Calculated properties

A neutral bismuth self-interstitial in La6GeBi2Te3 in C2/m (relative to the pure elements, supercell of 36 atoms) was studied in MACE-MPA-0 (machine-learned potential), where its formation energy equals 1.6 eV.
Ti2NbMo5 in I4/mmm was studied in r2SCAN meta-GGA, where its density of states within about 0.4 eV of the Fermi level equals 0.990 states/eV per atom.
A (100)-oriented surface of PtNi2Cu5 in I4/mmm (3.6 Å slab) was studied in HSE06 hybrid DFT (remark: doubtful: it includes the strain energy of another functional's geometry), where its surface energy equals 1.3 J/m2.
In experiments on CdSe (F-43m), the band gap is 1.7 eV (sphalerite, 300 K, direct). cubic CdSe in F-43m was studied in TPSSh, where its computed widest gap near the Fermi level equals 1.357 eV and its computed gap between filled and empty levels equals 1.357 eV.
Within HSE06 hybrid DFT, Na2In2AsP in P-1 is found to have an elastic Debye temperature of 222.3 K.
Within r2SCAN meta-GGA, an antimony dopant on a bismuth site in Ga3Bi in P4mm (1 out of 8) is found to have a density of states within about 0.4 eV of the Fermi level of 0.436 states/eV per atom.
A bismuth dopant on a sulfur site in Cs3KS2 in P-4m2 (1 out of 8) was studied in HISS, where its computed widest gap near the Fermi level equals 1.123 eV, its computed gap between filled and empty levels equals 1.123 eV, its net spin moment of the cell equals 1 μB and its largest spin moment on one atom equals 0.637 μB.
A (10-11)-oriented surface of Ce2N2Se in P-3m1 (12.1 Å slab) was studied in r2SCAN+D3(BJ)-ATM (remark: doubtful: it includes the strain energy of another functional's geometry), where its surface energy equals 1.5 J/m2.